First-principles data

According to r2SCAN, La2YGaO6 (R-3) has a net spin moment of 0.0 μ_B/atom.

At the r2SCAN level, Nb3Pd4C3 (I4/mmm, tetragonal) shows a net spin moment of 0.0 μ_B/atom.